Calculated properties

1. amorphous SiO<sub>2</sub> surface with an F coverage of 4.1 nm⁻², ligand transfer F* + Al(C2H5)3 → C2H5* + AlF(C2H5)2, which hands C2H5 to a top Si atom (originally bonded to 3 O and 1 F), A = 1.45 nm² per surface cell: transition-state theory on ωB97M-V//r2SCAN+rVV10 (remark: r2SCAN+rVV10 missed its lab check on barriers; a higher saddle may lie on the way; one patch of a glass that a learned potential made; the surface is metastable, as it has a lower form) log10 k (k in s⁻¹) at 150 °C, starting from the adsorbed state 0.5, log10 k (k in s⁻¹) at 250 °C, starting from the adsorbed state 2.7, log10 k (k in s⁻¹) at 350 °C, starting from the adsorbed state 4.2